Calculated properties

Task: estimate the rev-vdW-DF2 result for the cleavage of adsorbed CH3C(CH2)CH2 into a surface-bound trimethylenemethane ligand and one hydrogen adatom on Ru(10-11) (tmm: trimethylenemethane) (remark: not checked against measurements).
Answer: reaction energy relative to isolated adsorbed species, without coadsorbate interactions -0.40 eV